Computed values

| Crystal | System | Theory | Remark | Binding energy relative to the solute's most stable bulk Mo site, negative when bound [eV] |
|---|---|---|---|---|
| interstitial carbon at the asymmetric 48.9° Σ51 boundary (1 -4 0)/(-10 -2 7) in body-centred cubic molybdenum | number 10 of 123 candidate sites, most stable first, ranked by a machine-learned force field, solute areal density 0.81 nm⁻² | RPBE | not checked against measurements; the solute changed the boundary's structure | -1.83 |